Simulation summary

Task: estimate the HSE06 at r2SCAN's lattice result for Be on Al's site next to S on N's site in wurtzite AlN (P63mc) (charge +1, Cs symmetry).
Answer: interatomic distance d_Be–N from the defect Be, averaged over 2 adjacent N atoms 1.631 Å

Task: estimate the HISS result for an arsenic vacancy with O added, close to the interface between Al2O3 and As-terminated GaAs(001) (d = 0.7 Å into GaAs, interface 1: upper As-term. GaAs(001)/Al2O3) (remark: one site in one model; the same calculation in HSE06 missed its lab check).
Answer: ε(+1/-1) − E_VBM, GaAs 0.78 eV

Q: What does r2SCAN-D4/SMD//B3LYP-D4 give for the NH3-assisted oxidation by H2O2 in water of the Ge-Si bond in a Ge(OH)3-SiH3 cluster representing SiGe (microsolvated by 3 additional waters, 1 M etchant with its components preassociated, oxidation via a stepwise route) (remark: this method missed its lab check; the change with temperature is unreliable; ωB97M-V's barriers for Ge and SiGe are far above those from measured etch rates)?
A: The log10 of the pseudo-first-order Eyring rate constant per bond in s⁻¹ at 80 °C and 1 mol/L preassociated etchant is 6.3.

Task: estimate the r2SCAN on HSE06 geometries result for the Ta_Hf–Sc_Hf complex in hafnium zirconate (HfZrO4) (Pc, no. 7) (polar orthorhombic phase, Hf and Zr in alternate (001) planes, charge +1, spin 1/2, about C1 symmetry, nucleus: O with 1 Sc at 2.16 Å, 1 Hf at 2.25 Å and 1 Zr at 2.27 Å, with the most spin).
Answer: electric quadrupole interaction constant eQV_zz/h of O-17 -11.8 MHz and atomic spin population (Voronoi partitioning) 0.703 electrons

Q: What does r2SCAN with HSE06 band edges give for Pd on In's site in InAlP2 (P-4m2)?
A: The upper limit of the stable charge-state range is 1 e and the lowest stable net charge is -2 e.

Task: estimate the HISS result for Al on Ga's site with added H near the interface of amorphous Al2O3 on β-Ga2O3(-201) (0.5 Å on the β-Ga2O3 side of interface 1) (remark: one site in one model; shallow levels aren't counted).
Answer: stable charge across the gap of β-Ga2O3 1 e

Q: What does HSE06 (partly with r2SCAN force constants) + T-matrix and Boltzmann transport give for the Ta_C defect in 4H-carborundum (4H phase, Ta displaced from the quasi-cubic C site into an interstitial-vacancy-like geometry, +3 charge state, 1×10²⁰ defects per cm³, without phonon-electron scattering, isotropic average) (remark: the same calculation in r2SCAN missed its lab check on dopants that give free carriers; from a small supercell, whose images affect the defect strongly)?
A: The lattice thermal conductivity κL at 300 K in the mass-only approximation for defect scattering is 139 W m-1 K-1.

Q: What does HSE06 on r2SCAN geometries give for an H atom (neighbours Zn at 1.67 Å (which has 3 O), In at 2.14 Å (5 O); nearest O at 2.39 and 2.71 Å) at an O vacancy with one H 2.0 Å away (charge 0; as H on metal; the missing O was bonded to 3 In and 1 Zn; the metals nearest to the vacant site are In at 1.9 Å, Ga at 1.9 Å, In at 2.5 Å, In at 3.0 Å and Zn at 3.0 Å) in amorphous indium gallium zinc oxide with an atomic ratio of In:Ga:Zn = 4:1:1 (remark: not checked against measurements; a learned potential made the glass; the structure isn't a minimum in HSE06; it may ionize in a larger cell; this form is never the stable one in HSE06)?
A: The ¹H isotropic hyperfine parameter a is 85 MHz, the ¹H A-tensor principal value (smallest by absolute value) is 81.0 MHz, the ¹H HFCC (intermediate-magnitude principal component) is 82.0 MHz and the principal value of A(¹H) with the largest magnitude is 90.0 MHz.

Task: estimate the DFT-PBEsol result for the band of the symmetric C-H stretch of CH3 bonded to C (one mode per cell) at the reacting site after the step O-H* + Hf(MeCp)2Me(OMe) → O-Hf(MeCp)Me(OMe)* + MeCpH on alpha-cristobalite SiO2 (101) surface carrying 4.9 × 10¹⁴ single silanols/cm² (1.6 nm² surface cell) (remark: not checked against measurements; the product may have lower forms).
Answer: surface-normal component of the infrared intensity per cell 13 km/mol

Q: What does r2SCAN+rVV10//rev-vdW-DF2 give for SiH4 adsorbed on Si-terminated tetragonal WSi2(112) precovered with 16.9 F per nm² (1.24 nm² cell) (remark: the same calculation in rev-vdW-DF2 missed its lab check on clean surfaces; the surface itself rearranges; the layer has a lower arrangement that the search missed; may include a further rebuilding of the surface)?
A: The binding energy to the surface (negative if bound) is -0.22 eV and the ΔE_ads relative to the clean surface (positive = weaker adsorption) is 0.00 eV.

Task: estimate the TASK on r2SCAN geometries result for GaSb (F-43m) with C on 6.25% of the Sb sites (1.1×10²¹ cm⁻³) (periodic array of neutral dopants, at the undoped r2SCAN+rVV10 lattice, no spin-orbit coupling) (remark: not checked against measurements).
Answer: Fermi energy below the valence band edge for jellium doping of the pure host to the same hole density 0.413 eV

Q: What does DFT-r2SCAN give for an O atom (bonded to 3 In and 1 Ga; 2.71 Å from the defect) at an O vacancy with one H 3.5 Å away (charge -1; as H on metal; the missing O was bonded to 3 In and 1 Ga; the metals nearest to the vacant site are In at 1.6 Å, In at 1.8 Å, In at 2.2 Å, Zn at 3.5 Å and Ga at 3.6 Å) in a-InGaZnO4 (remark: not checked against measurements; a learned potential made the glass; metals trap two of the electrons, and in HSE06 such forms are almost never as stable as charge +1; without the cell's charged background, about 0.2 eV higher per unit of positive charge; with the core hole its sign may differ)?
A: The initial-state oxygen 1s core-electron binding energy minus its mean value in the film without defects is -0.34 eV and the O 1s binding energy shift in the initial-state approximation, relative to the same atom without the defect is 0.22 eV.

Q: What does HSE06 on r2SCAN geometries give for an O atom (bonded to 3 In and 1 Ga; 3.70 Å from the defect) at an O vacancy (charge +2; the missing O was bonded to 2 In and 2 Zn; nearest metals Zn at 2.1 Å, In at 2.2 Å, In at 2.4 Å, Zn at 3.1 Å and In at 3.8 Å) in amorphous indium gallium zinc oxide with an atomic ratio of In:Ga:Zn = 3:1:1 (remark: such values missed their lab check; a learned potential made the glass)?
A: The nuclear quadrupole coupling constant C_Q of ¹⁷O is 3.84 MHz.

Task: estimate the PBEsol on HSE06 geometries result for N on O's site next to Si on Y's site in cubic Y2O3 (Ia-3) (charge +3, spin 1/2, on the Y site with 6 O at a mean 2.28 Å, about C1 symmetry, nucleus: Si with 3 O at 1.64 to 1.66 Å and 1 N at 1.81 Å, part of the defect, 1.81 Å from the atom with the most spin) (remark: the isotropic part lacks core polarization).
Answer: ²⁹Si isotropic hyperfine coupling constant 23.7 MHz and silicon-29 dipolar hyperfine coupling constant (A∥ − A_iso)/2 0.42 MHz

Q: What does PBEsol on HSE06 geometries give for the Re_Hf defect in monoclinic hafnium(IV) oxide (P2_1/c, no. 14) (charge +2, spin 1/2, about C1 symmetry, nucleus: O with 1 Re at 2.02 Å and 3 Hf at 2.22 to 2.35 Å, 2.02 Å from the atom with the most spin)?
A: The isotropic part of the ¹⁷O hyperfine tensor is -0.83 MHz, the ¹⁷O dipolar hyperfine coupling T (A∥ = a_iso + 2T) is -9.18 MHz, the electric quadrupole interaction constant eQV_zz/h of O-17 is -4.23 MHz and the atomic spin population (Voronoi partitioning) is 0.059 electrons.

Task: estimate the DFT-HSE06 result for the N_O–Ga_Al complex in alpha-aluminum(III) oxide (charge +2, spin 1/2, about C1 symmetry, nucleus: O with 3 Al at 1.87 to 2.06 Å and 1 Ga at 2.01 Å, 2.54 Å from the atom with the most spin).
Answer: local p-channel spin population (PAW-sphere projection) 0.042 electrons